formula & space group & functional & modulus of elasticity in shear [GPa] & Young's modulus of elasticity [GPa] \\
\hline
Ca4RuO6 & R-3c & DFT-r2SCAN & 60 & 153 \\
Hf$_{7}$SiO$_{16}$ & #1 & DFT-r2SCAN & 73 & 191 \\
RuRhAs2 & Pmn21 & DFT-PBEsol & 80 & 210 \\
Ge$_{4}$Te & #63 & r²SCAN+rVV10 & 27 & 67 \\
Pd$_{13}$Te$_{3}$ & #227 & DFT-r2SCAN & 25 & 71 \\
MnCoGe$_{4}$ & #87 & DFT-r2SCAN & 60 & 150 \\
CoPd9Tl2As2 & Cmm2 & DFT-PBEsol & 55 & 149 \\
HfTiN & #65 & DFT-r2SCAN & 114 & 290 \\